Calculated properties

## Bi2O3 (P21/c)
HSE06 results
electronic permittivity: 5.40
refractive index: 2.32
birefringence: 0.128
reflectance below the gap: 0.159
electronic polarisability: 12.0 Å³ per formula unit
measured: Bi2O3 (monoclinic, P21/c): refractive index = 2.45 (at 589 nm, only one index listed)

## columbite-type NiV2O6
r2SCAN+U and HSE06 results
electronic permittivity: 6.28
ionic permittivity: 18.1
refractive index: 2.51
birefringence: 0.180
reflectance below the gap: 0.184
electronic polarisability: 13.5 Å³ per formula unit

## TaMnCoGa (F-43m, No. 216)
HSE06 results
electronic permittivity: 22.9
refractive index: 4.78
birefringence: 0.000
reflectance below the gap: 0.428
electronic polarisability: 10.7 Å³ per formula unit

## AgP2 (P2_1/c, No. 14)
r2SCAN results
electronic permittivity: 12.6
ionic permittivity: 0.92
refractive index: 3.55
birefringence: 0.235
reflectance below the gap: 0.314
electronic polarisability: 10.8 Å³ per formula unit

## In2CrZr2S6 (C2/m, No. 12)
r2SCAN+U+rVV10 and PBEsol+U results
remark: has imaginary modes
electronic permittivity: 13.7
refractive index: 3.70
birefringence: 0.557
reflectance below the gap: 0.330
electronic polarisability: 49.7 Å³ per formula unit
highest polar longitudinal frequency: 337 cm-1

## CaTi3O7 (Pnma, No. 62)
HSE06 results
electronic permittivity: 3.50
refractive index: 1.87
birefringence: 0.010
reflectance below the gap: 0.092
electronic polarisability: 15.8 Å³ per formula unit

## TmAl3(BO3)4 (R32)
HSE06 results
electronic permittivity: 3.00
refractive index: 1.73
birefringence: 0.072
reflectance below the gap: 0.072
electronic polarisability: 17.0 Å³ per formula unit

## Rb2CuVS4 (Fddd, No. 70)
r2SCAN and r2SCAN+rVV10 results
electronic permittivity: 4.53
ionic permittivity: 2.41
refractive index: 2.13
birefringence: 0.479
reflectance below the gap: 0.130
electronic polarisability: 26.7 Å³ per formula unit

## orthorhombic BaCu2Se2
r2SCAN results
electronic permittivity: 8.97
ionic permittivity: 7.74
refractive index: 2.99
birefringence: 0.210
reflectance below the gap: 0.249
electronic polarisability: 18.8 Å³ per formula unit

## CuMg2GaSe4 (I-42m, No. 121)
HSE06 results
electronic permittivity: 5.61
refractive index: 2.37
birefringence: 0.062
reflectance below the gap: 0.165
electronic polarisability: 27.8 Å³ per formula unit

## YWN3 (P2_1/m, No. 11)
r2SCAN results
electronic permittivity: 6.65
ionic permittivity: 12.4
refractive index: 2.58
birefringence: 0.314
reflectance below the gap: 0.195
electronic polarisability: 12.2 Å³ per formula unit

## Mg2Cd3TeS4 (I-4m2, No. 119)
HSE06 results
electronic permittivity: 4.99
refractive index: 2.23
birefringence: 0.039
reflectance below the gap: 0.146
electronic polarisability: 34.9 Å³ per formula unit

## MnInMoF6 (P-31c)
r2SCAN+U and HSE06 results
electronic permittivity: 2.55
ionic permittivity: 8.06
refractive index: 1.60
birefringence: 0.021
reflectance below the gap: 0.053
electronic polarisability: 13.0 Å³ per formula unit

## Ag2CuPS4 (I-4, No. 82)
HSE06 results
electronic permittivity: 6.35
refractive index: 2.52
birefringence: 0.040
reflectance below the gap: 0.186
electronic polarisability: 24.4 Å³ per formula unit

## In2TeS5 (P1)
HSE06 results
electronic permittivity: 5.93
refractive index: 2.43
birefringence: 0.488
reflectance below the gap: 0.174
electronic polarisability: 32.8 Å³ per formula unit

## CuCrF5 (C2/c, No. 15)
r2SCAN+U and HSE06 results
electronic permittivity: 2.48
ionic permittivity: 4.78
refractive index: 1.57
birefringence: 0.044
reflectance below the gap: 0.050
electronic polarisability: 6.67 Å³ per formula unit

## Ag3Cr(PO4)2 (C2/m, No. 12)
r2SCAN+U and HSE06 results
remark: has imaginary modes
electronic permittivity: 3.71
refractive index: 1.93
birefringence: 0.041
reflectance below the gap: 0.100
electronic polarisability: 18.8 Å³ per formula unit
highest polar longitudinal frequency: 1173 cm-1

## C4H10CaN2O5 (P-1, No. 2)
r2SCAN and r2SCAN+rVV10 results
electronic permittivity: 2.56
ionic permittivity: 2.33
refractive index: 1.60
birefringence: 0.103
reflectance below the gap: 0.053
electronic polarisability: 14.9 Å³ per formula unit

## Ag2FeF5 (Immm)
r2SCAN+U and HSE06 results
electronic permittivity: 2.82
ionic permittivity: 5.58
refractive index: 1.68
birefringence: 0.026
reflectance below the gap: 0.064
electronic polarisability: 9.92 Å³ per formula unit

## CaCr2(PO4)2 (P-1)
HSE06 results
electronic permittivity: 2.94
refractive index: 1.71
birefringence: 0.026
reflectance below the gap: 0.069
electronic polarisability: 15.0 Å³ per formula unit

## FeTi2O2(PO4)2 (P2_1/c, No. 14)
r2SCAN+U and HSE06 results
electronic permittivity: 3.69
ionic permittivity: 7.97
refractive index: 1.92
birefringence: 0.142
reflectance below the gap: 0.099
electronic polarisability: 19.8 Å³ per formula unit

## Ba2In2O5 (C2/m, No. 12)
HSE06 results
electronic permittivity: 3.83
refractive index: 1.96
birefringence: 0.091
reflectance below the gap: 0.105
electronic polarisability: 17.9 Å³ per formula unit

## La4O4Se2S (Amm2, No. 38)
HSE06 results
electronic permittivity: 6.01
refractive index: 2.45
birefringence: 0.740
reflectance below the gap: 0.177
electronic polarisability: 34.0 Å³ per formula unit

## Sr7ZrSi6O21 (R-3)
r2SCAN results
remark: has imaginary modes
electronic permittivity: 2.88
refractive index: 1.70
birefringence: 0.002
reflectance below the gap: 0.067
electronic polarisability: 46.8 Å³ per formula unit
highest polar longitudinal frequency: 1066 cm-1